Calculated properties

Ni2CuIn2 (P-3m1) by PBEsol → volume per atom 15.5 Å³ per atom
GdTlTe2 (R-3m) by PBEsol → volume per atom 33.4 Å³ per atom